CoAsO4 (space group C2/m) by r2SCAN+D3(BJ) (remark: doubtful) → hole effective mass mh* harmonically averaged over directions 4.154 m₀
B4PAs2Sb (space group R3m), +0.5% biaxial strain in the (11-20) plane by GFN1-xTB (tight binding) → minimum optical phonon frequency ω_min at the Γ point (imaginary modes negative) 78.13 cm-1